Calculated properties

Within DFT-r2SCAN, In substituting for Ga (site 2 of 3) in U2RuGa8 [P4/mmm] (3.12% In) (remark: not the ground state) is found to have a density of states within about 0.4 eV of the Fermi level of 0.538 states/eV per atom, a spin polarisation near the Fermi level of 19.94 %, a net spin moment of the cell of 19.27 μB and a largest spin moment on one atom of 2.221 μB.